r²SCAN run on orthorhombic C2LaMn (Amm2, No. 38) finished: K0 = 125 GPa